{"compound": "the gas-phase dissociative ionization e⁻ + SiMe2(OSiMe3)2 → (CH3)3SiOSi(CH3)2OSi(CH2)(CH3)2 + H⁺ + 2 e⁻", "system": "parent molecule: octamethyltrisiloxane", "method": "PBE0-D3(BJ)//ωB97X-D3(BJ)", "remark": "not checked against measurements", "thermochemical threshold at 0 K [eV]": 17.81}